Computed values

AuCuRb2Cl6 [I4/mmm, tetragonal] / DFT (PBEsol) / V/N 25.8 A^3/atom
MgZnS2 [Cm] / hybrid DFT (HSE06) / formation energy from the elements -1.24 eV atom⁻¹
Mn3Ge2 [R-3m, rhombohedral], (10-11)-oriented surface, 12.6 Å slab / DFT (PBEsol) (remark: doubtful) / surface formation energy 1.63 J/m2
Pt9FeCr2 [P4/mmm, tetragonal], neutral Pt on the Cr site, 48-atom supercell / DFT (r2SCAN) / average outward relaxation of the first-neighbor shell around the defect 0.030 Å / largest atomic shift in the host crystal 0.035 Å
Hg3MgSe2Te2 [Cmm2, orthorhombic], neutral interstitial Hg, 32-atom supercell / DFT (r2SCAN) / largest atomic shift in the host crystal 0.817 Å
zinc bromide [P42/nmc, tetragonal], substitutional Ga on the Zn site, 1 of 8 replaced / DFT (LDA) (remark: doubtful) / total magnetic moment per cell 0.002 μ_B / largest single-site spin moment (m_max) 0.000 μ_B
Zn5PdPt4 [P4/mmm, tetragonal], (1 1 0)-oriented surface, 8.0 Å slab / DFT (LDA) (remark: doubtful) / electronic density of states near the Fermi level (within about 0.2 eV) 0.416 states/eV per atom
ZnSc6GeN8 [P-42m, tetragonal], substitutional C on the N site (next to 1 Ge and 3 Sc), 1 of 16 replaced / r²SCAN+D3(BJ) / total magnetic moment per cell 1 μ_B / largest single-site spin moment (m_max) 0.496 μ_B